Computed values

Tungsten replacing zirconium (W(Zr)) in ordered Hf1.5Zr0.5Rh (space group P4mm) (site fraction 1/4) was studied in optB88-vdW, where its density of states within about 0.4 eV of the Fermi energy equals 0.706 states/eV per atom.
Mercury replacing indium (Hg(In)) (site 3 of 3) in AuBa2Ge3In4 (space group P-4m2) (12.5% Hg-doped) was studied in vdW-DF3-opt2, where its density of states within about 0.4 eV of the Fermi energy equals 0.420 states/eV per atom.
Within DFT (LDA), a neutral platinum vacancy defect (Vac(Pt)) (next to 3 Ge, 4 Pt and 2 Si) in ordered Pt3Ge1.5Si0.5 (space group C2/m) (calculated in a cell of 30 atoms) is found to have a density of states within about 0.4 eV of the Fermi energy of 0.358 states/eV per atom.
CuNiTiW (space group P4mm) was studied in DFT-HSE06, where its density of states within about 0.4 eV of the Fermi energy equals 0.533 states/eV per atom, its spin polarization ratio near the Fermi energy equals 19.13 % and its max. atomic spin moment m_s equals 0.676 μ_B.
Within HISS, Ag2AlTe3 (space group Cc) is found to have a density of states within about 0.4 eV of the Fermi energy of 0.431 states/eV per atom.
Within AM05, Cu4Ge2Ti3 (space group P31m) is found to have a density of states within about 0.4 eV of the Fermi energy of 0.548 states/eV per atom.
Within r²SCAN+SOC, Nb3Mo5 (space group Im-3m) is found to have a density of states within about 0.4 eV of the Fermi energy of 0.547 states/eV per atom.
Tin replacing bismuth (Sn(Bi)) in BiGaNi5 (space group P4/mmm) (site fraction 1/4) was studied in DFT-HSE06, where its density of states within about 0.4 eV of the Fermi energy equals 0.345 states/eV per atom.
Within vdW-DF3-opt2, tin replacing indium (Sn(In)) in BaIn2Sb (space group P4mm) (site fraction 1/16) is found to have a density of states within about 0.4 eV of the Fermi energy of 0.346 states/eV per atom.
CoInNiZr (space group F-43m) was studied in BEEF-vdW, where its density of states within about 0.4 eV of the Fermi energy equals 0.751 states/eV per atom, its spin polarization ratio near the Fermi energy equals -12.73 % and its max. atomic spin moment m_s equals 1.008 μ_B.
Within DFT-r2SCAN, Y substituting for Sc in ScGeSe (space group P4/nmm) (12.5% Y) (remark: doubtful) is found to have a density of states within about 0.4 eV of the Fermi energy of 0.334 states/eV per atom.
Neutral antisite cobalt on the lithium sublattice (Co(Li)) in spinel Co2LiO4 (calculated in a cell of 28 atoms) was studied in vdW-DF-cx, where its density of states within about 0.4 eV of the Fermi energy equals 0.869 states/eV per atom, its spin polarization ratio near the Fermi energy equals -15.08 %, its net magnetic moment of the simulation cell (spin only) equals 4.086 μ_B and its max. atomic spin moment m_s equals 2.392 μ_B.
As2Cu5SbSe8 (space group P1) (intermediate defect pair) was studied in DFT-HSE06, where its density of states within about 0.4 eV of the Fermi energy equals 0.325 states/eV per atom.
FeMn (space group P-6m2) was studied in DFT-r2SCAN, where its density of states within about 0.4 eV of the Fermi energy equals 1.124 states/eV per atom.
Within DFT-r2SCAN, a neutral interstitial nitrogen atom (N(i)) in PdZn3 (space group C2/m) (calculated in a cell of 32 atoms) is found to have a density of states within about 0.4 eV of the Fermi energy of 0.257 states/eV per atom.
Within DFT-r2SCAN, La substituting for Ba in Ba2Pt8As (space group Cm) (1 in 6) is found to have a density of states within about 0.4 eV of the Fermi energy of 0.466 states/eV per atom.
Within optPBE-vdW, a neutral tantalum vacancy defect (Vac(Ta)) in Sn2Ta (space group I4/mcm) (calculated in a cell of 24 atoms) is found to have a density of states within about 0.4 eV of the Fermi energy of 0.641 states/eV per atom.
Within DFT-PBEsol, a neutral rhodium vacancy defect (Vac(Rh)) in Al6BaRh (space group P4/mmm) (calculated in a cell of 32 atoms) is found to have a density of states within about 0.4 eV of the Fermi energy of 0.373 states/eV per atom.
Within DFT-r2SCAN, a neutral barium vacancy defect (Vac(Ba)) in Au2BaGaSi (space group P4/nmm) (calculated in a cell of 30 atoms) is found to have a density of states within about 0.4 eV of the Fermi energy of 0.479 states/eV per atom.
GaN3Sc4 (space group P63/mmc) was studied in WC, where its density of states within about 0.4 eV of the Fermi energy equals 0.246 states/eV per atom.
Within rev-vdW-DF2, iridium replacing platinum (Ir(Pt)) in L12-ordered Fe3Pt (site fraction 1/8) is found to have a density of states within about 0.4 eV of the Fermi energy of 1.269 states/eV per atom, a spin polarization ratio near the Fermi energy of -38.02 %, a net magnetic moment of the simulation cell (spin only) of 66.39 μ_B and a max. atomic spin moment m_s of 2.665 μ_B.
Phosphorus replacing sulfur (P(S)) in ordered InTe0.4Se0.4S0.2 (space group R3m) (site fraction 1/4) was studied in DFT (LDA), where its density of states within about 0.4 eV of the Fermi energy equals 0.404 states/eV per atom.
Within N12, Co3Ni6Pd (space group P21/m) is found to have a density of states within about 0.4 eV of the Fermi energy of 1.281 states/eV per atom, a spin polarization ratio near the Fermi energy of -65.85 % and a max. atomic spin moment m_s of 1.663 μ_B.
A neutral chromium vacancy defect (Vac(Cr)) in CrMo2N2Ta (space group P4mm) (calculated in a cell of 24 atoms) was studied in r²SCAN+rVV10, where its density of states within about 0.4 eV of the Fermi energy equals 0.402 states/eV per atom, its spin polarization ratio near the Fermi energy equals -13.00 %, its net magnetic moment of the simulation cell (spin only) equals 5.76 μ_B and its max. atomic spin moment m_s equals 2.271 μ_B.